Calculated properties

Formula; Symmetry; Theory; Result
Cl3HRb4; Cmmm; r²SCAN+rVV10; formation energy -1.77 eV per atom
MoRh3Ti4; I4/mmm; r²SCAN; "unscreened intraband plasma energy 3.86 eV; lowest principal unscreened plasma frequency 3.24 eV; lowest plasmon energy 10.71 eV; solar absorptance at zero transmittance 40 %; luminous transmittance of a 10 nm thick film 12 %; hyperbolic bandwidth 0.00 eV"
Nb5W4; I4/mmm; r²SCAN; formation energy -0.04 eV per atom
I8MgMn3; R-3m; r²SCAN+U+rVV10; theoretical bandgap energy 2.95 eV
Cl2F4Na2Pt; C2/m; r²SCAN; "mean Bader charge on sodium atoms 0.92 e; mean Bader charge on platinum atoms 1.69 e; mean Bader charge on chlorine atoms -0.47 e; mean Bader charge on fluorine atoms -0.65 e"
(NH4)3Zr2(SO4)F9·2H2O; C2/m; r²SCAN + SOC; "hole-band spin splitting 0.00 meV; valence-band spin-splitting coefficient α 0.00 eV Å; conduction-band spin splitting Δ_c 0.00 meV; conduction-band spin-splitting coefficient α 0.00 eV Å"
Fe5La2Si4; Fmmm; r²SCAN; "ρλ figure of merit along the worst transport axis 58.1 ×10⁻¹⁶ Ω m²; degree of spin polarization of the current 29 %"
ClGd2H2I3; P3m1; r²SCAN+rVV10; "occupation n_5d per Gd atom 2.0; occupation n_4f per Gd atom 7.1; centroid of the occupied Gd 4f PDOS (E_VBM = 0) -4.18 eV; occupation n_1s per H atom 1.2; centroid of the occupied H 1s PDOS (E_VBM = 0) -2.38 eV; occupation n_5p per I atom 5.2"